GGA-PBEsol predicts that WTi(100) (Cmmm) (6.3-Å-thick slab) has an electronic DOS in a window of about ±0.2 eV centered on the Fermi energy of 1.702 states/eV per atom.

WC predicts that Cd₄MgS₄Te(100) (I4̄m2) (4.3-Å-thick slab) has an E_vac − E_CBM of 3.41 eV.

GGA-PBEsol predicts that Ba on the Na site (Ba(Na)) in NaH (I4/mmm) (+1% biaxial strain in the (001) plane, 1/16 doping) (remark: doubtful) has a total spin magnetic moment of the cell of 1 Bohr magnetons.

r²SCAN predicts that ScInO₃(112̄0) (R3c) (10.8-Å-thick slab) has an ionization energy of 6.85 eV.